| crystal | symmetry | functional | result |
|---|---|---|---|
| Cs3La2CeS6 | C2/m, No. 12 | r2SCAN+rVV10 | mean Bader effective charge Q_B of Cs 0.79 e; mean Bader effective charge Q_B of La 1.93 e; mean Bader effective charge Q_B of Ce 1.89 e; mean Bader effective charge Q_B of S -1.35 e |
| Y3As2P | Fddd, No. 70 | r²SCAN | mean Bader effective charge Q_B of Y 1.84 e; mean Bader effective charge Q_B of As -1.82 e; mean Bader effective charge Q_B of P -1.89 e |
| Y6C2NSe3 | C2/m, No. 12 | r²SCAN | mean Bader effective charge Q_B of Y 1.84 e; mean Bader effective charge Q_B of C -2.33 e; mean Bader effective charge Q_B of N -2.02 e; mean Bader effective charge Q_B of Se -1.44 e |
| Fr2KMnF6 | I4/mmm, No. 139 | r2SCAN+U | mean Bader effective charge Q_B of Fr 0.94 e; mean Bader effective charge Q_B of K 0.89 e; mean Bader effective charge Q_B of Mn 2.04 e; mean Bader effective charge Q_B of F -0.80 e |
| Y2NiAu3Ga4 | P-4m2, No. 115 | r²SCAN | mean Bader effective charge Q_B of Y 1.81 e; mean Bader effective charge Q_B of Ni -0.39 e; mean Bader effective charge Q_B of Au -1.38 e; mean Bader effective charge Q_B of Ga 0.23 e |
| Na8AuHg2 | C2/m, No. 12 | r²SCAN | mean Bader effective charge Q_B of Na 0.71 e; mean Bader effective charge Q_B of Au -2.01 e; mean Bader effective charge Q_B of Hg -1.84 e |
| ordered Ba2Sn0.5Ge0.5 | C2/c, No. 15 | r²SCAN | mean Bader effective charge Q_B of Ba 1.02 e; mean Bader effective charge Q_B of Sn -2.25 e; mean Bader effective charge Q_B of Ge -1.84 e |
| Sc4Pd3 | R-3m | r²SCAN | mean Bader effective charge Q_B of Sc 1.52 e; mean Bader effective charge Q_B of Pd -2.03 e |
| ScMgPd | I4mm, No. 107 | r²SCAN | mean Bader effective charge Q_B of Sc 1.41 e; mean Bader effective charge Q_B of Mg 1.29 e; mean Bader effective charge Q_B of Pd -2.69 e |
| La4PTe3 | R-3m | r2SCAN+rVV10 | mean Bader effective charge Q_B of La 1.54 e; mean Bader effective charge Q_B of P -1.89 e; mean Bader effective charge Q_B of Te -1.43 e |
| Sc5Ni4Ru | P4/mmm, No. 123 | r²SCAN | mean Bader effective charge Q_B of Sc 1.48 e; mean Bader effective charge Q_B of Ni -1.44 e; mean Bader effective charge Q_B of Ru -1.66 e |
| FeSi64 | P-43m | r²SCAN | mean Bader effective charge Q_B of Fe 0.23 e; mean Bader effective charge Q_B of Si 0.00 e |
| LaZn3Si2 | C2/m, No. 12 | r²SCAN | mean Bader effective charge Q_B of La 1.44 e; mean Bader effective charge Q_B of Zn 0.00 e; mean Bader effective charge Q_B of Si -0.73 e |
| BaCrN3 | P21/m, No. 11 | r²SCAN | mean Bader effective charge Q_B of Ba 1.49 e; mean Bader effective charge Q_B of Cr 1.57 e; mean Bader effective charge Q_B of N -1.02 e |
| WRu2P | P4/mmm | r²SCAN | mean Bader effective charge Q_B of W 0.60 e; mean Bader effective charge Q_B of Ru -0.26 e; mean Bader effective charge Q_B of P -0.08 e |
| C5H22B11NSn | P-1, No. 2 | r2SCAN+rVV10 | mean Bader effective charge Q_B of N -1.51 e; mean Bader effective charge Q_B of H -0.25 e; mean Bader effective charge Q_B of Sn 1.14 e; mean Bader effective charge Q_B of B 0.48 e; mean Bader effective charge Q_B of C 0.10 e |